DFT results

Crystal  Case  Functional  Remark  Result
amorphous mixed oxide of indium, gallium and zinc in the atomic proportions 3:1:2  In atom (with a share of the trapped electrons; neighbours O at 2.18, 2.18, 2.25, 2.38 and 2.52 Å; nearest metal Zn at 3.23 Å; 5.09 Å from the defect) at interstitial H (charge -1; as a hydroxyl; nearest metals Ga at 2.5 Å, In at 2.8 Å, Zn at 2.8 Å, Zn at 3.2 Å and Ga at 3.3 Å)  r2SCAN meta-GGA  not checked against measurements; a learned potential made the glass; it may ionize in a larger cell; metals trap two of the electrons, and in HSE06 such forms are almost never as stable as charge +1; without the cell's charged background, about 0.2 eV higher per unit of positive charge; with the core hole its sign may differ  In 1s binding energy shift without final-state effects, relative to the In average in the defect-free film 0.34 eV; ΔEB(In 1s, initial state) with respect to the same site in the defect-free cell -0.09 eV
amorphous InZnO_x (In/Zn = 5/1)  In atom (bonded to 4 O; 2.54 Å from the defect) at interstitial H (charge -1; as a hydroxyl; nearest metals Zn at 2.1 Å, In at 2.5 Å, In at 2.5 Å, In at 2.6 Å and In at 3.2 Å)  r2SCAN meta-GGA  not checked against measurements; a learned potential made the glass; it may ionize in a larger cell; metals trap two of the electrons, and in HSE06 such forms are almost never as stable as charge +1; without the cell's charged background, about 0.2 eV higher per unit of positive charge; with the core hole its sign may differ  In 1s binding energy shift without final-state effects, relative to the In average in the defect-free film 0.24 eV; ΔEB(In 1s, initial state) with respect to the same site in the defect-free cell 0.09 eV
amorphous InGaZnO4  In atom (bonded to 5 O; 3.35 Å from the defect) at an O vacancy holding one H (charge +1; as H on metal; the missing O was bonded to 1 Ga and 3 Zn; nearest metals Zn at 1.8 Å, Zn at 1.9 Å, Zn at 2.6 Å, Ga at 3.0 Å and In at 3.4 Å)  r2SCAN meta-GGA  not checked against measurements; a learned potential made the glass; without the cell's charged background, about 0.2 eV higher per unit of positive charge; with the core hole its sign may differ  In 1s binding energy shift without final-state effects, relative to the In average in the defect-free film -0.02 eV; ΔEB(In 1s, initial state) with respect to the same site in the defect-free cell 0.13 eV
amorphous In-Ga-Zn oxide (In:Ga:Zn = 3:2:1)  In atom (bonded to 5 O; 2.87 Å from the defect) at interstitial H (charge +1; as a hydroxyl; nearest metals In at 2.5 Å, In at 2.7 Å, In at 2.7 Å, In at 2.9 Å and Ga at 2.9 Å)  r2SCAN meta-GGA  not checked against measurements; a learned potential made the glass; without the cell's charged background, about 0.2 eV higher per unit of positive charge; with the core hole its sign may differ  In 1s binding energy shift without final-state effects, relative to the In average in the defect-free film 0.31 eV; ΔEB(In 1s, initial state) with respect to the same site in the defect-free cell 0.14 eV
amorphous mixed oxide of indium, gallium and zinc in the atomic proportions 2:1:1  In atom (bonded to 5 O; to 6 O without the defect; 2.62 Å from the defect) at an O vacancy (charge +2; the missing O was bonded to 3 In and 1 Zn; nearest metals In at 2.4 Å, Zn at 2.5 Å, In at 2.6 Å, In at 2.6 Å and In at 3.4 Å)  r2SCAN meta-GGA  not checked against measurements; a learned potential made the glass; without the cell's charged background, about 0.2 eV higher per unit of positive charge; with the core hole its sign may differ  In 1s binding energy shift without final-state effects, relative to the In average in the defect-free film 0.06 eV; ΔEB(In 1s, initial state) with respect to the same site in the defect-free cell 0.16 eV
amorphous In-Ga-Zn oxide (In:Ga:Zn = 10:1:1)  In atom (neighbours O at 2.12, 2.18, 2.19, 2.19 and 2.44 Å; H at 1.78 Å; nearest metal Ga at 3.19 Å; 1.78 Å from the defect) at interstitial H (charge -1; as H on metal; nearest metals In at 1.8 Å, In at 2.0 Å, Ga at 3.2 Å, In at 3.3 Å and Zn at 3.5 Å)  r2SCAN meta-GGA  not checked against measurements; a learned potential made the glass; usually not the lowest form at this charge; without the cell's charged background, about 0.2 eV higher per unit of positive charge; with the core hole its sign may differ  In 1s binding energy shift without final-state effects, relative to the In average in the defect-free film -0.22 eV; ΔEB(In 1s, initial state) with respect to the same site in the defect-free cell -0.24 eV
amorphous InZnO_x (In/Zn = 1/1)  In atom (neighbours O at 2.11, 2.16, 2.20, 2.27 and 2.36 Å; H at 1.96 Å; nearest metal Zn at 3.38 Å; 1.96 Å from the defect) at an O vacancy holding two H (charge +2; as one H on metal and a hydroxyl; the missing O was bonded to 4 In; nearest metals In at 2.0 Å, In at 2.1 Å, In at 2.4 Å, In at 2.6 Å and In at 3.5 Å)  r2SCAN meta-GGA  not checked against measurements; a learned potential made the glass; without the cell's charged background, about 0.2 eV higher per unit of positive charge; with the core hole its sign may differ  In 1s binding energy shift without final-state effects, relative to the In average in the defect-free film 0.16 eV; ΔEB(In 1s, initial state) with respect to the same site in the defect-free cell 0.48 eV
amorphous mixed oxide of indium, gallium and zinc in the atomic proportions 3:1:1  In atom (bonded to 5 O; to 6 O without the defect; 2.39 Å from the defect) at an O vacancy (charge 0; the missing O was bonded to 3 In and 1 Ga; nearest metals Ga at 1.6 Å, In at 1.8 Å, In at 2.4 Å, In at 2.7 Å and In at 3.4 Å)  r2SCAN meta-GGA  not checked against measurements; a learned potential made the glass; with the core hole its sign may differ  In 1s binding energy shift without final-state effects, relative to the In average in the defect-free film -0.06 eV; ΔEB(In 1s, initial state) with respect to the same site in the defect-free cell 0.21 eV
amorphous mixed oxide of indium, gallium and zinc in the atomic proportions 2:2:1  In atom (bonded to 6 O; 2.70 Å from the defect) at interstitial H (charge +1; as a hydroxyl; nearest metals Zn at 2.4 Å, Zn at 2.6 Å, In at 2.7 Å, In at 2.7 Å and In at 2.8 Å)  r2SCAN meta-GGA  not checked against measurements; a learned potential made the glass; without the cell's charged background, about 0.2 eV higher per unit of positive charge; with the core hole its sign may differ  In 1s binding energy shift without final-state effects, relative to the In average in the defect-free film 0.52 eV; ΔEB(In 1s, initial state) with respect to the same site in the defect-free cell 0.41 eV
amorphous InGaO_x (In/Ga = 1/1)  In atom (with a share of the trapped electrons; neighbours O at 2.08, 2.11 and 2.26 Å; nearest metal Ga at 2.65 Å; 3.22 Å from the defect) at interstitial H (charge -1; as a hydroxyl; nearest metals Ga at 2.5 Å, Ga at 2.5 Å, Ga at 2.5 Å, In at 2.5 Å and Ga at 3.1 Å)  r2SCAN meta-GGA  not checked against measurements; a learned potential made the glass; metals trap two of the electrons, and in HSE06 such forms are almost never as stable as charge +1; includes a lasting rearrangement of the glass; without the cell's charged background, about 0.2 eV higher per unit of positive charge; with the core hole its sign may differ  In 1s binding energy shift without final-state effects, relative to the In average in the defect-free film 0.14 eV; ΔEB(In 1s, initial state) with respect to the same site in the defect-free cell 0.37 eV
amorphous mixed oxide of indium, gallium and zinc in the atomic proportions 1:2:1  In atom (neighbours O at 2.08, 2.10, 2.10, 2.16, 2.22 and 2.48 Å; nearest metal In at 3.20 Å), defect-free quenched configuration #4  r2SCAN meta-GGA  not checked against measurements; a learned potential made the glass  In 1s binding energy shift without final-state effects, relative to the In average in the defect-free film -0.37 eV
amorphous mixed oxide of indium, gallium and zinc in the atomic proportions 4:2:3  In atom (bonded to 5 O; 3.88 Å from the defect) at an O vacancy holding two H (charge +2; as one H on metal and a hydroxyl; the missing O was bonded to 3 In and 1 Zn; nearest metals In at 2.0 Å, Zn at 2.1 Å, In at 2.3 Å, In at 2.7 Å and Ga at 3.1 Å)  r2SCAN meta-GGA  not checked against measurements; a learned potential made the glass; without the cell's charged background, about 0.2 eV higher per unit of positive charge; with the core hole its sign may differ  In 1s binding energy shift without final-state effects, relative to the In average in the defect-free film 0.11 eV; ΔEB(In 1s, initial state) with respect to the same site in the defect-free cell -0.22 eV
amorphous InZnO_x (In/Zn = 1/2)  In atom (bonded to 5 O; 3.91 Å from the defect) (the higher in shift of 2 such) at an O vacancy (charge 0; the missing O was bonded to 2 In and 3 Zn; nearest metals Zn at 2.0 Å, In at 2.0 Å, Zn at 2.1 Å, In at 2.2 Å and Zn at 2.5 Å)  r2SCAN meta-GGA  not checked against measurements; a learned potential made the glass; it may ionize in a larger cell; with the core hole its sign may differ  In 1s binding energy shift without final-state effects, relative to the In average in the defect-free film 0.37 eV; ΔEB(In 1s, initial state) with respect to the same site in the defect-free cell 0.10 eV
amorphous mixed oxide of indium, gallium and zinc in the atomic proportions 2:1:3  In atom (bonded to 6 O; 3.32 Å from the defect) at an O vacancy (charge 0; the missing O was bonded to 2 In and 1 Zn; nearest metals Zn at 1.7 Å, In at 1.9 Å, In at 2.1 Å, In at 3.3 Å and Zn at 3.5 Å)  r2SCAN meta-GGA  not checked against measurements; a learned potential made the glass; it may ionize in a larger cell; with the core hole its sign may differ  In 1s binding energy shift without final-state effects, relative to the In average in the defect-free film 0.05 eV; ΔEB(In 1s, initial state) with respect to the same site in the defect-free cell 0.03 eV
amorphous mixed oxide of indium, gallium and zinc in the atomic proportions 4:1:1  In atom (neighbours O at 2.13, 2.17, 2.21, 2.22, 2.23 and 2.25 Å; nearest metal Zn at 3.07 Å; 2.38 Å from the defect) at interstitial H (charge +1; as a hydroxyl; nearest metals In at 2.4 Å, In at 2.6 Å, In at 2.7 Å, Zn at 2.7 Å and In at 3.1 Å)  r2SCAN meta-GGA  not checked against measurements; a learned potential made the glass; without the cell's charged background, about 0.2 eV higher per unit of positive charge; with the core hole its sign may differ  In 1s binding energy shift without final-state effects, relative to the In average in the defect-free film 0.32 eV; ΔEB(In 1s, initial state) with respect to the same site in the defect-free cell 0.39 eV
amorphous mixed oxide of indium, gallium and zinc in the atomic proportions 2:1:2  In atom (bonded to 5 O; 2.68 Å from the defect) at interstitial H (charge -1; as a hydroxyl; nearest metals Zn at 2.6 Å, In at 2.7 Å, In at 2.7 Å, Zn at 2.9 Å and In at 2.9 Å)  r2SCAN meta-GGA  not checked against measurements; a learned potential made the glass; it may ionize in a larger cell; metals trap two of the electrons, and in HSE06 such forms are almost never as stable as charge +1; without the cell's charged background, about 0.2 eV higher per unit of positive charge; with the core hole its sign may differ  In 1s binding energy shift without final-state effects, relative to the In average in the defect-free film 0.01 eV; ΔEB(In 1s, initial state) with respect to the same site in the defect-free cell 0.04 eV
amorphous mixed oxide of indium, gallium and zinc in the atomic proportions 5:1:6  In atom (bonded to 5 O; to 6 O without the defect; 2.53 Å from the defect) at an O vacancy (charge +2; the missing O was bonded to 4 In; nearest metals In at 1.7 Å, In at 2.1 Å, In at 2.3 Å, In at 2.5 Å and Zn at 3.2 Å)  r2SCAN meta-GGA  not checked against measurements; a learned potential made the glass; includes a lasting rearrangement of the glass; without the cell's charged background, about 0.2 eV higher per unit of positive charge; with the core hole its sign may differ  In 1s binding energy shift without final-state effects, relative to the In average in the defect-free film -0.11 eV; ΔEB(In 1s, initial state) with respect to the same site in the defect-free cell 0.01 eV
amorphous In-Ga oxide (In:Ga = 3:1)  In atom (bonded to 5 O; 3.77 Å from the defect) at an O vacancy holding two H (charge +2; as one H on metal and a hydroxyl; the missing O was bonded to 1 In and 2 Ga; nearest metals In at 1.8 Å, Ga at 1.8 Å, Ga at 2.7 Å, Ga at 2.9 Å and Ga at 3.5 Å)  r2SCAN meta-GGA  not checked against measurements; a learned potential made the glass; without the cell's charged background, about 0.2 eV higher per unit of positive charge; with the core hole its sign may differ  In 1s binding energy shift without final-state effects, relative to the In average in the defect-free film -0.15 eV; ΔEB(In 1s, initial state) with respect to the same site in the defect-free cell -0.11 eV
amorphous InGaO_x (In/Ga = 2/1)  In atom (bonded to 6 O; to 5 O without the defect; 2.70 Å from the defect) at interstitial H (charge -1; as a hydroxyl; nearest metals Ga at 2.4 Å, In at 2.5 Å, Ga at 2.6 Å, In at 2.6 Å and In at 2.7 Å)  r2SCAN meta-GGA  not checked against measurements; a learned potential made the glass; metals trap two of the electrons, and in HSE06 such forms are almost never as stable as charge +1; without the cell's charged background, about 0.2 eV higher per unit of positive charge; with the core hole its sign may differ  In 1s binding energy shift without final-state effects, relative to the In average in the defect-free film -0.32 eV; ΔEB(In 1s, initial state) with respect to the same site in the defect-free cell -0.04 eV
amorphous In2O3  In atom (bonded to 6 O; 3.74 Å from the defect) at an O vacancy holding one H (charge +1; as H on metal; the missing O was bonded to 3 In; nearest metals In at 1.9 Å, In at 2.0 Å, In at 2.9 Å, In at 3.6 Å and In at 3.7 Å)  r2SCAN meta-GGA  not checked against measurements; a learned potential made the glass; without the cell's charged background, about 0.2 eV higher per unit of positive charge; with the core hole its sign may differ  In 1s binding energy shift without final-state effects, relative to the In average in the defect-free film 0.10 eV; ΔEB(In 1s, initial state) with respect to the same site in the defect-free cell 0.05 eV
amorphous InZnO_x (In/Zn = 2/1)  In atom (bonded to 6 O; 3.61 Å from the defect) at interstitial H (charge +1; as a hydroxyl; nearest metals In at 2.6 Å, Zn at 2.6 Å, In at 2.7 Å, In at 3.1 Å and In at 3.2 Å)  r2SCAN meta-GGA  not checked against measurements; a learned potential made the glass; includes a lasting rearrangement of the glass; without the cell's charged background, about 0.2 eV higher per unit of positive charge; with the core hole its sign may differ  In 1s binding energy shift without final-state effects, relative to the In average in the defect-free film 0.44 eV; ΔEB(In 1s, initial state) with respect to the same site in the defect-free cell 0.05 eV